{"formula": "SnAu2SrSe3S", "sg": "P1", "xc": "r2SCANh", "remark": "doubtful: it includes the strain energy of another functional's geometry", "energy of mixing from SrAu2SnSe4 and SrAu2SnS4 in the I222 structure [meV/atom]": -1.716}